{"formula": "AgGaS2", "sg": "Pmn21", "case": "(100) surface, 7.8 Å film", "xc": "hybrid DFT (HSE06)", "CBM depth below vacuum [eV]": 3.8}
{"formula": "Al2InNP2", "sg": "I-4m2, tetragonal", "case": "(100) surface plane, slab thickness = 3.7 Å", "xc": "r²SCAN+SOC", "CBM depth below vacuum [eV]": 3.6}
{"formula": "Cd6S2Se3Te", "sg": "P31m", "case": "(10-10) surface, 6.4 Å film", "xc": "DFT-LDA", "CBM depth below vacuum [eV]": 4.3}
{"formula": "BaCuSbSe3", "sg": "P21/m", "case": "(010) surface, 8.2 Å film", "xc": "HISS", "CBM depth below vacuum [eV]": 2.8}
{"formula": "GaCs3F6", "sg": "R-3, rhombohedral", "case": "(11-20) surface plane, slab thickness = 13.4 Å", "xc": "hybrid DFT (HSE06)", "CBM depth below vacuum [eV]": 1.2}
{"formula": "Zn2Sn2GeO8", "sg": "C2/m", "case": "(100) surface, 15.6 Å film", "xc": "DFT (PBEsol)", "CBM depth below vacuum [eV]": 5.5}
{"formula": "AgFeKF6", "sg": "C2, monoclinic", "case": "(100) surface plane, slab thickness = 11.8 Å", "xc": "HSE12", "CBM depth below vacuum [eV]": 6.2}
{"formula": "Si2Te2I", "sg": "P-1, triclinic", "case": "2D sheet, 1 ML", "xc": "PBEsol+D3(BJ)", "CBM depth below vacuum [eV]": 3.1}
{"formula": "In2Te5", "sg": "C2/m, monoclinic", "case": "2D sheet, thickness of 4 layers", "xc": "r²SCAN+D3(BJ)-ATM", "CBM depth below vacuum [eV]": 4.1}
{"formula": "tetragonal YLiF4", "case": "(101) surface plane, slab thickness = 9.3 Å", "xc": "DFT (r2SCAN)", "remark": "doubtful: the cell's symmetry or starting geometry may have kept it from a lower structure", "CBM depth below vacuum [eV]": 1.0}
{"formula": "SiGeO4", "sg": "Cmmm, orthorhombic", "case": "(010) surface plane, slab thickness = 9.2 Å", "xc": "r²SCAN+rVV10", "CBM depth below vacuum [eV]": 5.3}
{"formula": "TlAg2AsS4", "sg": "I222, orthorhombic", "case": "(010) surface plane, slab thickness = 16.9 Å", "xc": "WC", "remark": "doubtful: the cells may differ in a second way, such as a distortion that only some of them made, so their differences needn't come from the stated change", "CBM depth below vacuum [eV]": 4.2}
{"formula": "GaNa5Ge2", "sg": "P21/m, monoclinic", "case": "(001) surface plane, slab thickness = 8.1 Å", "xc": "WC", "CBM depth below vacuum [eV]": 1.9}
{"formula": "InGa4P2Sb3", "sg": "R3m", "case": "(11-20) surface, 4.2 Å film", "xc": "hybrid DFT (HSE06)", "CBM depth below vacuum [eV]": 3.6}
{"formula": "HMnCl3", "sg": "P-1, triclinic", "case": "2D sheet, 1 ML", "xc": "hybrid DFT (HSE06)", "remark": "not the ground state", "CBM depth below vacuum [eV]": 2.7}
{"formula": "Ag2GeSbS4", "sg": "Pmn21, orthorhombic", "case": "(110) surface plane, slab thickness = 10.3 Å", "xc": "DFT-LDA", "CBM depth below vacuum [eV]": 3.9}
{"formula": "SnMgSi2O6", "case": "neutral antisite magnesium on the silicon sublattice (Mg(Si)) in a sheet, supercell of 30 atoms", "xc": "DFT (PBEsol)", "remark": "doubtful", "CBM depth below vacuum [eV]": 4.5}
{"formula": "MgRb2Cl2Br2", "sg": "I4/mmm, tetragonal", "case": "(100) surface plane, slab thickness = 5.0 Å", "xc": "DFT (r2SCAN)", "CBM depth below vacuum [eV]": 1.4}
{"formula": "rhombohedral BiBaO3", "case": "(11-20) surface plane, slab thickness = 6.2 Å", "xc": "DFT (PBEsol)", "CBM depth below vacuum [eV]": 4.4}
{"formula": "Tl2SrO2", "sg": "R-3m, rhombohedral", "case": "2D sheet, thickness of 3 layers", "xc": "r²SCAN+D4", "CBM depth below vacuum [eV]": 2.9}
{"formula": "ZnLiNaO2", "sg": "C2/m, monoclinic", "case": "(100) surface plane, slab thickness = 15.8 Å", "xc": "hybrid DFT (HSE06)", "CBM depth below vacuum [eV]": 1.6}
{"formula": "Y2Ti2O5S2", "sg": "I4/mmm", "case": "(101) surface, 3.7 Å film", "xc": "r²SCAN+rVV10", "CBM depth below vacuum [eV]": 4.2}
{"formula": "YWN3", "sg": "C2/c", "case": "(001) surface, 8.7 Å film", "xc": "DFT (PBEsol)", "CBM depth below vacuum [eV]": 4.0}
{"formula": "Ga2Al3As2Sb3", "sg": "R3m", "case": "(11-20) surface, 6.3 Å film", "xc": "DFT (r2SCAN)", "CBM depth below vacuum [eV]": 4.8}
{"formula": "Ba2MgH6", "sg": "Fm-3m", "case": "(111) surface, 9.2 Å film", "xc": "DFT (PBEsol)", "CBM depth below vacuum [eV]": 1.1}
{"formula": "ScLuS2Br2", "case": "2D sheet", "xc": "DFT (PBEsol)", "remark": "doubtful", "CBM depth below vacuum [eV]": 4.5}
{"formula": "MgGeN2", "sg": "I-42d, tetragonal", "case": "(110) surface plane, slab thickness = 6.6 Å", "xc": "rMS-RPBEl", "CBM depth below vacuum [eV]": 3.1}
{"formula": "ScYN2", "sg": "I41/amd, tetragonal", "case": "(001) surface plane, slab thickness = 9.3 Å", "xc": "DFT (r2SCAN)", "CBM depth below vacuum [eV]": 2.8}
{"formula": "V2BaF6", "sg": "P-31m, trigonal", "case": "(11-20) surface plane, slab thickness = 11.0 Å", "xc": "HISS", "remark": "not the ground state", "CBM depth below vacuum [eV]": 1.6}
{"formula": "TlAuBr4", "sg": "C2/m, monoclinic", "case": "2D sheet, thickness of 3 layers", "xc": "DFT-LDA", "CBM depth below vacuum [eV]": 5.9}
{"formula": "RhLiRb2H6", "sg": "P-3m1, trigonal", "case": "(11-20) surface plane, slab thickness = 5.9 Å", "xc": "hybrid DFT (HSE06)", "CBM depth below vacuum [eV]": 1.2}
{"formula": "CaZn2Bi2", "sg": "P-3m1", "case": "(11-20) surface, 9.1 Å film", "xc": "vdW-DF3-opt2", "CBM depth below vacuum [eV]": 3.6}